{"formula": "YIn3N4", "sg": "Pm-3m", "xc": "WC", "G_H [GPa]": 103.7, "aggregate Young's modulus Y (VRH) [GPa]": 256.9, "stiffness matrix element C11 [GPa]": 286.4, "stiffness matrix element C12 [GPa]": 102.9, "stiffness matrix element C44 [GPa]": 112.5}